Simulation summary

Formula & Space group & Case & Theory & Theoretical bandgap energy [eV] & experiment \\
\hline
orthorhombic AgC2N3 & Pnma, no. 62 & - & r²SCAN & 3.96 & - \\
monoclinic CaAlSiN3 & P21, no. 4 & - & HSEsol & 4.68 & CaAlSiN3 (Cmc21): optical gap = 5.3 eV (powder, absorption edge, approximate, diffuse reflection) \\
rhombohedral Hf2V3Pt & R-3m, no. 166 & - & HSE & 0.00 & - \\
AgBC4N4 & P-43m & - & DSH & 8.99 & - \\
Rb2KAu3Bi2 & R-3m & at 2 GPa & GGA-PBEsol & 0.70 & - \\
rhombohedral CdHg6Te7 & R3m, no. 160 & - & HISS & 0.40 & - \\
chalcopyrite CuTlTe2 & - & - & HSE & 0.00 & CuTlTe2 (phase not stated): band gap = 0.9 eV \\
rhombohedral LuGaF6 & R-3, no. 148 & - & DD-RSH-CAM & 13.70 & - \\
monoclinic BiInSb2Se6 & Cm, no. 8 & - & r²SCAN+rVV10 & 0.69 & - \\
CuBSe2 & I-42d & on the lattice of CuBS2 & HSE & 1.88 & - \\
rhombohedral InGa4PAs4 & R3m, no. 160 & -0.75% biaxial strain parallel to (0001) & PBEsol+D3 & 0.15 & - \\
rhombohedral SrCaNH & R3m, no. 160 & - & r²SCAN & 2.21 & - \\